DFT results

According to HISS, O vacancy in the vicinity of the a-Al2O3/a-ZrO2 interface (within non-crystalline Al2O3, 0.1 Å from interface no. 1) (remark: one site in one model; includes a wider rearrangement of the stack; a lower structure may be missing; the same calculation in HSE06 missed its lab check) has an E_t − E_v (+2/0), a-ZrO2 of 4.74 eV.